Computed values

According to r²SCAN, monoclinic Ti$_{6}$PdAl$_{3}$ (P2$_{1}$/m, No. 11) has a V/N of 16.2 Å³ per atom.
According to r²SCAN, orthorhombic Zr$_{6}$TaRh$_{5}$ (Immm, No. 71) has a V/N of 17.9 Å³ per atom.
According to r²SCAN, MnCo4Ge6 (I-42m) has a V/N of 14.4 Å³ per atom.
At the r²SCAN+rVV10 level, orthorhombic ordered Hg$_{0.5}$Zn$_{0.5}$Se (Pnma, No. 62) shows a V/N of 29.6 Å³ per atom.
According to r²SCAN, Li2Sr4Si4ON8 (P4/mnc) has a V/N of 12.7 Å³ per atom.
At the r²SCAN+rVV10 level, trigonal CsKZn$_{2}$Sb$_{2}$ (P-3m1, No. 164) shows a V/N of 33.0 Å³ per atom.
At the r²SCAN+rVV10 level, BaZnP (C2/m) shows a V/N of 27.2 Å³ per atom.
At the r²SCAN level, huntite-type GdGa$_{3}$(BO$_{3}$)$_{4}$ shows a V/N of 9.7 Å³ per atom.
At the r²SCAN+U+rVV10 level, rhombohedral Cs$_{3}$K$_{3}$MnBr$_{8}$ (R-3m, No. 166) shows a V/N of 41.0 Å³ per atom.
According to r²SCAN, rhombohedral Pt$_{6}$Zn$_{8}$Al (R-3, No. 148) has a V/N of 16.0 Å³ per atom.
According to r²SCAN, monoclinic Li$_{4}$RhOsO$_{6}$ (C2, No. 5) has a V/N of 9.0 Å³ per atom.
At the r²SCAN level, HfCoPdGa (F-43m) shows a V/N of 15.2 Å³ per atom.